Calculated properties

Crystal, Symmetry, Case, Functional, Remark, Result, experiment
NbFeSb, F-43m, -, MS2, -, mean atomic volume 17.0 Å³/atom, -
Pb2ZrTiO6, Pmm2, +3.6% biaxial strain in the (001) plane, PBE, -, calculated bandgap energy 2.37 eV, -
AgCo, P-6m2, -, r2SCAN, -, mean atomic volume 14.4 Å³/atom, -
MnTe, Cmcm, +3% biaxial strain in the (001) plane, CHGNet 0.3.0 (machine-learned potential), doubtful, strain energy 11.23 meV per atom; mean in-plane normal stress in the tension-positive convention 2.622 GPa, -
VW2MoSi8, P2/m, -2% biaxial strain in the (010) plane, PET-MAD-S 1.6 (machine-learned potential), -, strain energy 18.38 meV per atom; mean in-plane normal stress in the tension-positive convention -11.92 GPa, -
CdI2-type SnSe2, -, -, HSE06, -, calculated bandgap energy 0.83 eV, band gap 1.0 eV (n-type)
BeZnSe2, P3m1, +3% shear strain between [1-100] and [0001], PBEsol, -, wavenumber of the lowest-lying optical phonon at the Brillouin zone centre (negative if imaginary) 70.40 1/cm, -
PbGa2Te4, -, 2D form, PBEsol, -, workfunction 4.98 eV, -